Calculated properties

Li2HfWO6 (R3, no. 146), +1.2% uniaxial deformation along [0001] / SevenNet-0 (machine-learned potential) / atomic volume: 11 Å³ per atom
MnCo2 (P-3m1, no. 164), pressurized to 2.5 GPa / LDA / unit cell dimension a: 2.387 Å / unit-cell edge length c: 5.867 Å / mass density: 9.909 g/cm3 / average nearest-neighbor distance ⟨dNN⟩: 2.375 Å / shortest Mn–X distance (X in the first shell): 2.375 Å / longest Mn–X distance (X = first-shell neighbor): 2.387 Å
TlGaTeSe (Amm2) / r²SCAN (remark: doubtful: it includes the strain energy of another functional's geometry) / ΔE relative to the Ima2 configuration: -2.181 meV atom⁻¹
TlSe-type thallium indium sulfide / r²SCAN / mass density: 6.087 g/cm3 / average nearest-neighbor distance ⟨dNN⟩: 2.711 Å / unit cell dimension a: 7.902 Å / unit-cell edge length c: 6.699 Å / average distance from the S site to its 2 nearest neighbors: 2.499 Å